DFT results

| crystal | space group | functional | cell volume per atom [Å³/atom] |
|---|---|---|---|
| RhCu$_3$H | Imma, #74 | r²SCAN | 10.3 |
| Mn$_2$Fe$_3$Al | Cmmm, #65 | r²SCAN | 12.5 |